* Al2CN2O2 in P63/mmc, No. 194: GGA-PBEsol theoretical band gap 2.91 eV
* Ta2Ru in I4/mmm, No. 139: r²SCAN lattice constant a 3.183 Å, lattice constant c 9.752 Å, density 15.56 g/cm³, mean distance to the nearest neighbour 2.754 Å
* Rb2HfI6 in R-3, No. 148: DD-r2SCANH theoretical smallest direct gap 4.121 eV
* ordered MgBr0.5I1.5 in Pm, No. 6, under uniaxial strain of -3% in the [010] direction: HSE06+D3 lowest optical phonon at the zone centre (negative if imaginary) 64.23 cm⁻¹
* 2H delafossite CuAlO2: HSE theoretical band gap 3.51 eV
* WPO4 in Amm2, No. 38: GGA-PBEsol bulk modulus 135 GPa
* Lu2PtAl3 in R-3m, No. 166, in the unit cell of La2PtAl3: BEEF-vdW density of states within about 0.2 eV of the Fermi level 0.602 states/eV per atom
* Ag2ScBSe4 in I-4, No. 82: r²SCAN (remark: without LO-TO splitting) top optical phonon 531 cm⁻¹
* YVB4 in P6/mmm: GGA-PBEsol elastic constant C33 423.8 GPa, elastic constant C44 226.7 GPa, Drude plasma energy (mean over directions) 4.001 eV, Drude plasma energy (in the basal plane) 4.475 eV, Drude plasma energy (along c) 2.824 eV, resistivity times mean free path, ρλ (mean over directions) 16.77 10⁻¹⁶ Ω m²
* MnGa4 in Im-3m, -1% biaxial strain in the (001) plane: PET-OMat-S (machine-learned potential) highest zone-centre vibration of the computed cell 321.1 cm⁻¹, energy relative to the unstrained cell 1.886 meV/atom, mean in-plane stress, positive in tension -1.688 GPa
* Ca3NiAl3Si2 in P-62m, No. 189: GGA-PBEsol lowest optical phonon at the zone centre (negative if imaginary) 134.3 cm⁻¹, resistivity from phonons at 300 K (in the basal plane) 28.95 μΩ cm, resistivity from phonons at 300 K (along c) 47.76 μΩ cm, electron-phonon coupling constant λ 0.305, electrons' mean free path at 300 K 8.432 nm
* CdHgZn4S6 in P3m1, No. 156: Stillinger-Weber (force field) elastic constant C44 23.99 GPa, Poisson's ratio (Hill average) 0.339, longitudinal speed of sound in a polycrystal 4.993 km/s, transverse speed of sound in a polycrystal 2.467 km/s, elastic Debye temperature 296.9 K